Hf6O (space group P-31m) by r²SCAN => elastic constant (C11) 237 GPa, elastic constant (C12) 90.9 GPa, elastic constant (C13) 75.0 GPa, elastic constant (C33) 265 GPa, elastic constant (C44) 79.9 GPa, elastic constant (C15) 11.5 GPa